First-principles data

AlN (aluminium nitride), osmium-on-aluminum substitution (Os_Al), charge +2, spin 1/2, about Cs symmetry, nucleus: Al with 4 N at 1.85 to 1.97 Å, 3.15 Å from the atom with the most spin, mean of 2 alike | HSE06 hybrid DFT | ²⁷Al quadrupolar coupling constant: 9.59 MHz | EFG asymmetry parameter η: 0.33 | net spin within the atom's Voronoi cell: 0.008 electrons | PAW-sphere s spin population of the atom: 0.002 electrons | atomic p spin population ρ_p (PAW sphere): 0.004 electrons | d contribution to the site's PAW-sphere spin magnetisation: 0.002 electrons
amorphous indium gallium oxide with an atomic In:Ga ratio of 1:5, O atom (bonded to 3 In and 1 Ga; 3.36 Å from the defect) at an O vacancy (charge 0; the missing O was bonded to 1 In and 2 Ga; nearest metals In at 1.8 Å, Ga at 1.8 Å, Ga at 3.0 Å, Ga at 3.1 Å and Ga at 3.5 Å) | LAK on r2SCAN geometries (remark: such values missed their lab check; a learned potential made the glass; the sign means little, as η is near 1) | ¹⁷O quadrupole coupling constant (C_Q): -2.23 MHz
O at a subsurface interstitial site of the Al/Ru-terminated RuAl(110) surface, 1.3 O atoms/nm², lowest-energy site 2.15–4.3 Å below the surface | r2SCAN+rVV10 on rescaled rev-vdW-DF2 geometries (remark: the same calculation in rev-vdW-DF2 missed its lab check on pure metals; the slab may have a lower magnetic state) | E_abs (O reference: H2O(g) − H2(g), exothermic if < 0): 1.28 eV | E_rel with respect to O_ads: 2.15 eV
bare Si0.5Ge0.5(100), with buckled dimers (p(2×2)), C atom (in C8H13Pt; bonded to H, 2 C and Pt) of reacted Pt(MeCp)Me3 (split into C8H13Pt (on Ge and Si) and CH3 (on Si)), coverage 0.82 per nm² | r2SCAN on r2SCAN+rVV10 geometries (remark: one random arrangement of the alloy; other products may be lower; less sure, as electrons probably drifted into a level that the hole pulls down) | final-state partial charge on C from Bader analysis, including the charge of the core hole: -1.18 e | ΔN_Bader of the adsorbate (core-hole state minus ground state, overestimates charge transfer): 0.32
layered hexagonal (held flat) AlN with Ga on 12.5% of the cation sites and Gd on 12.5% of the cation sites, stress-free, one quasi-random Al36Ga6Gd6N48 cell | r2SCAN meta-GGA (remark: not checked against measurements) | energy relative to the wurtzite phase: 275.1 meV per formula unit
interstitial carbon near the 4H-SiC(0001)/Al2O3 interface, depth 0.5 Å in the amorphous Al2O3 from interface 2 with the C-face (000-1) 4H-SiC, bonds to 1 C and 3 Si when charged +2, to 2 Al, 1 C and 1 Si when charged -4 | HSE06 hybrid DFT (remark: one site in one model; involves a charge that breaks a bond of the interface's own; this method missed its lab check) | Fermi contact term of the C-13 hyperfine interaction on the highest-spin-density atom, charge state -3: 89.0 MHz
uncovered (110) surface of SnO2 with the rutile structure, ordered monolayer of the thiol C6H5F9S (R-SH → RS* + H*, R = 1H,1H,2H,2H-perfluorohexyl, H* on a surface anion), molecular coverage 2.33 nm⁻², 1 per periodic cell | rev-vdW-DF2 (remark: this kind of calculation missed its lab check; sensitive to the slab's thickness) | coating thickness t (highest atom of the surface before coating to highest atom of the monolayer, H ignored): 6.1 Å
In_Al defect near the interface between amorphous Al2O3 and the amorphous InGaZnO4 beneath it, 1.4 Å into the amorphous Al2O3 from interface 2, at a site bonded to 4 O, Fermi level at the VBM of amorphous InGaZnO4, against tetragonal In and fcc Al | r2SCAN meta-GGA (remark: one site in one model; not checked against measurements) | formation energy for a defect charge of 0: 4.26 eV
the reaction SiH3N(CH3)2* → N(CH3)2* + SiH3* on Si-terminated C54-TiSi2(111) precovered with 3.7 N(CH3)2 per nm², 1.36 nm² cell | harmonic transition-state theory on optB88-vdW//rev-vdW-DF2 (remark: the same calculation in rev-vdW-DF2 missed its lab check on clean surfaces' barriers; an adsorbed state may be short-lived; it may split as it lands; the layer rearranges into a higher form than its reference, and a lower one may exist; the barrier may be far too high, as the top wasn't joined to the reactant; no saddle, as the path falls straight to the products; may be too fast, as any rise to the separated fragments isn't counted) | lg(k_fwd/s⁻¹) at 200 °C: -1.9 | lg(k_fwd/s⁻¹) at 300 °C: 0.1 | lg(k_fwd/s⁻¹) at 400 °C: 1.5
amorphous gallium zinc oxide with an atomic Ga:Zn ratio of 1:1, Zn atom (bonded to 4 O; 3.50 Å from the defect) at interstitial H (charge -1; as H on metal; nearest metals Zn at 1.6 Å, Zn at 2.0 Å, Zn at 3.2 Å, Ga at 3.2 Å and Zn at 3.5 Å) | r2SCAN meta-GGA (remark: not checked against measurements; a learned potential made the glass; usually not the lowest form at this charge; without the cell's charged background, about 0.2 eV higher per unit of positive charge; with the core hole its sign may differ) | initial-state ΔBE(Zn 1s) vs. the Zn mean in the defect-free film: -0.01 eV | ΔE_B(Zn 1s, initial state) with respect to the same site in the defect-free cell: 0.08 eV
oxidation by H2O2(aq) combined with H3O⁺ of the gallium-arsenic bond in the Ga(OH)2(H2O)-AsH2 cluster used to model GaAs, alternative pathway (not the lowest found), one-step oxidation, +3 explicit H2O, 1 M etchant preassociated | ωB97M-V/SMD//B3LYP-D4 (remark: this method missed its lab check; a closed shell was kept, though an open one is lower; probably too high, as this functional overestimates saddles with a long O-O bond; the metal has fewer neighbors than in many solids, so may react far more easily than its film; the metal may hold too few waters; ωB97M-V's barriers on metals are below measured ones) | ΔG‡ at 25 °C (maximum rise in G from the reactants or any prior minimum): 115.2 kJ mol⁻¹
pristine Cu(100), surface Cu atom (bonded to 8 Cu, and to C of the adsorbate; 0.1 Å above the adsorbate-free surface's top heavy atom; one of 3 alike) beside intact adsorbed Ru(EtCp)2, adsorption density 0.99 nm⁻² | RPBE ΔSCF on r2SCAN+rVV10 geometries (remark: its lab check passed, but had no case like this; partly dissociated, with a bond stretched by over 18%) | Cu 2p3/2 core-level binding energy (CLBE, Fermi-level reference, aligned to one measured peak): 932.65 eV | Cu 2p3/2 binding energy shift relative to the substrate peak: -0.16 eV
monoclinic P21/c Hf0.5Zr0.5O2 with 6.25% cation-site Tm doping and 1.56% of O sites vacant for charge compensation, zero stress, one Hf15Zr15Tm2O63 special quasirandom structure (SQS) | r2SCAN+rVV10 | effective coordination number of oxygen: 3.4 | average first-shell bond length of O: 2.136 Å
the reaction Mo(CO)* → Mo* + CO* on Mo/Si-terminated tetragonal MoSi2(110) | RPBE//rev-vdW-DF2 (remark: the top lies below the separated reactants or products) | forward activation barrier from the adsorbed reactant: -0.02 eV
low quartz (silicon dioxide), hydrogen–germanium complex (H_i–Ge_Si), overall spin moment 0 μB when the defect charge is +1, 1 μB when it is 0 | HISS (remark: it has rearranged away from the named sites; one charge is never the lowest (negative U); such values missed their lab check) | vertical luminescence energy for conduction-band electron capture, initial defect charge +1: 0.41 eV | vertical photoionization energy for electron emission from charge state 0: 6.67 eV | vertical luminescence energy for valence-band hole capture, initial defect charge 0: 2.30 eV | E_opt (vertical), hole photoionization to the valence band from charge +1: 8.56 eV
HfBr3* → HfBr2* + Br* on Si-terminated HfSi(210) (b < c < a) | RPBE//rev-vdW-DF2 (remark: this method puts whole depositions too far uphill) | reaction energy at infinite separation of the adsorbed species: 0.38 eV